Calculated properties

Task: estimate the r2SCAN+rVV10 result for Te substituting for S (Te_S) (site 4 of 4) in a sheet of TiHf₃S₄Se₄ (1 in 12).
Answer: ionization potential (IP) 6.0 eV

Task: estimate the HISS result for the (1 1 0) face of orthorhombic CuLaO₃ in Pbcm, orthorhombic (7.6 Å film).
Answer: ionization potential (IP) 5.8 eV

Q: What does hybrid DFT (HSE06) give for the (1 0 0) face of tetragonal GdKTe₄ in P4/nbm, tetragonal (10.1 Å film)?
A: The ionization potential (IP) is 5.1 eV.

Task: estimate the WC result for the (0 1 0) face of monoclinic Al₂Cs₂P₂S in C2/m, monoclinic (5.9 Å film).
Answer: ionization potential (IP) 3.7 eV

Q: What does r2SCAN+D3(BJ) give for neutral Mg on the Sn site (Mg_Sn) (site 3 of 4) in a sheet of ZnSn₄MgO₆ (36-atom cell) (remark: doubtful)?
A: The ionization potential (IP) is 5.3 eV.

Task: estimate the SOGGA result for the (1 0 0) face of orthorhombic Zn₂NBr in Pna2₁, orthorhombic (15.5 Å film).
Answer: ionization potential (IP) 5.6 eV

Task: estimate the DFT (r2SCAN) result for the (101̄0) face of trigonal CaSr₂O₃ in P3̄m1, trigonal (6.1 Å film).
Answer: ionization potential (IP) 3.4 eV

Q: What does DFT (r2SCAN) give for the (0 0 1) face of orthorhombic HfBaSe₃ in Cmcm, orthorhombic (7.8 Å film)?
A: The ionization potential (IP) is 4.6 eV.

Task: estimate the DFT (LDA) result for a two-dimensional crystal of monoclinic Mo₂SeS₃ in Pm, monoclinic (3 layers) (remark: doubtful).
Answer: ionization potential (IP) 5.9 eV

Task: estimate the HISS result for the (1 0 0) face of tetragonal TaFr₂OCl₅ in I4mm, tetragonal (14.2 Å film).
Answer: ionization potential (IP) 8.2 eV

Task: estimate the hybrid DFT (HSE06) result for the (100) surface of AlSb in P42/mnm (18.7 Å film).
Answer: ionization potential (IP) 5.5 eV
Experiment gives AlSb (phase not stated) an ionisation energy of 5.22 eV (photothreshold).

Q: What does hybrid DFT (HSE06) give for the (1 1 0) face of cubic InScFr₂Cl₆ in Fm3̄m, cubic (15.4 Å film)?
A: The ionization potential (IP) is 6.5 eV.

Q: What does DFT (LDA) give for the (1 0 0) face of tetragonal TiGeO₄ in I4̄m2, tetragonal (3.7 Å film)?
A: The ionization potential (IP) is 8.4 eV.

Q: What does DFT-PBEsol give for the (112̄0) face of trigonal Al₃InPAs₃ in P3m1, trigonal (6.1 Å film)?
A: The ionization potential (IP) is 5.4 eV.

Q: What does DFT (LDA) give for a sheet of Bi4Sb2S2Te7 in P1 (2 layers) (remark: doubtful)?
A: The ionization potential (IP) is 5.5 eV.

Q: What does HSE12s give for a two-dimensional crystal of monoclinic WO₂Cl₂ in Cc, monoclinic (1 layer)?
A: The ionization potential (IP) is 9.2 eV.